Computed values

At the GGA-PBE level, the (100) ordered Ta0.5Nb0.5P surface in Imm2, no. 44 (6.6 Å film) shows a WF of 4.77 eV.

According to GGA-PBEsol, a (001) slab of strontium nickel oxide SrNiO2 in Cmcm, no. 63 (5.6 Å film) has a WF of 3.39 eV.

At the r2SCAN meta-GGA level, a nanosheet of 1T-TiSe2 (2 layers) shows a WF of 5.48 eV.

According to GGA-PBE, the (110) surface of NbRu2Al in P4/mmm (11.0 Å film) has a WF of 4.58 eV.

According to GGA-PBE, an arsenic atom occupying a tellurium lattice site (As_{Te}) (next to 3 Sb) in a sheet of Bi1 S1 Sb1 Te2 (7.14% As) (remark: doubtful: the k-mesh, or the interpolation on it, may be too coarse) has a WF of 4.63 eV.

At the GGA-PBE level, a slab model of the (001) surface of nickel silicide NiSi (about 11 Å thick, with Co for the outermost Ni) shows a WF of 4.33 eV.

At the AM05 level, the (100) surface of FeTa2O6 in P42/mnm (9.6 Å film) shows a WF of 4.96 eV.

According to GGA-PBE, a nanosheet of Re1 S1 Te1 in P63mc, no. 186 (1 layer) (remark: doubtful) has a WF of 2.90 eV.

According to DFT-LDA, a nanosheet of S1 Ta1 Te1 in R3m, no. 160 (2 layers) (remark: doubtful) has a WF of 5.02 eV.

At the r2SCAN meta-GGA level, the (010) ordered W0.5Mo0.5Ge0.5Si1.5 surface in Amm2, no. 38 (9.2 Å film) shows a WF of 4.26 eV.

According to r2SCAN meta-GGA, a (010) slab of nickel antimonide NiSb2 in Pnnm, no. 58 (15.9 Å film) has a WF of 4.58 eV.

According to r2SCAN meta-GGA, a sheet of Pd5AlI2 has a WF of 4.62 eV.

At the DFT-LDA level, a sheet of HfTe2 in P-3m1 (1 layer) shows a WF of 5.00 eV.

According to DFT-LDA, the (11-20) intermetallic Ni2Cu surface in P-3m1, no. 164 (6.3 Å film) has a WF of 4.49 eV.

According to r2SCAN meta-GGA, the (110) Ge2 Si2 Ti1 V1 surface in F222, no. 22 (4.1 Å film) has a WF of 4.37 eV.

At the PW91 level, the (11-20) C3 Ge3 Si2 surface in P3m1, no. 156 (4.9 Å film) shows a WF of 4.46 eV.

At the GGA-PBE level, a (111) film of Al (about 12 Å thick, with Sb for the outermost Al) shows a WF of 4.10 eV.

At the GGA-PBEsol level, the (110) intermetallic Nb2CrFe surface in P4/mmm, no. 123 (6.5 Å film) shows a WF of 4.52 eV.

According to GGA-PBEsol, the (11-20) Ni1 Se1 Te1 surface in P3m1, no. 156 (9.3 Å film) has a WF of 4.82 eV.

When NbN (phase not stated) is measured, the work function is 3.92 eV. According to DFT-LDA, the (10-10) anti-NiAs-type NbN surface (10.2 Å film) has a WF of 3.99 eV.

According to GGA-PBE, a (100) slab of titanium iridium silicide TiIrSi2 in Pmn21, no. 31 (5.9 Å film) has a WF of 4.63 eV.

According to optB86b-vdW, a nanosheet of ordered WSe0.25Te1.75 in Pm, no. 6 (2 layers) has a WF of 4.47 eV.

According to GGA-PBEsol, the (010) intermetallic Fe5Ni surface in Cmmm, no. 65 (7.8 Å film) has a WF of 4.97 eV.

At the optB88-vdW level, the (010) ordered Hf0.5Ti0.5Si surface in P21/m, no. 11 (3.7 Å film) shows a WF of 4.36 eV.

According to rev-vdW-DF2, a nanosheet of Cl2 I2 Mn1 Ni1 in Cm, no. 8 (1 layer) (remark: doubtful) has a WF of 5.76 eV.

According to GGA-PBE, the (100) intermetallic Nb2Mo3 surface in C2/m, no. 12 (6.5 Å film) has a WF of 4.02 eV.

At the GGA-PBEsol level, P substituting for S (site 3 of 5) in a sheet of HfSn2S5Se (10% P) (remark: doubtful) shows a WF of 6.27 eV.

According to GGA-PBE, the (10-10) C1 O1 Ti2 surface in R-3m, no. 166 (4.3 Å film) has a WF of 3.70 eV.

At the GGA-PBEsol level, a slab model of the (100) surface of intermetallic Hf2Pd (about 8 Å thick, with Au for the outermost Pd) shows a WF of 3.64 eV.

According to GGA-PBEsol, the (100) surface of SrPd2Ge2 in I4/mmm (4.4 Å film) has a WF of 3.75 eV.

According to r2SCAN meta-GGA, the (010) intermetallic CoAgSn2 surface in Pmn21, no. 31 (13.8 Å film) has a WF of 4.57 eV.

According to DFT-LDA, a (101) slab of tungsten boride W2B in I4/mcm, no. 140 (9.0 Å film) has a WF of 4.38 eV.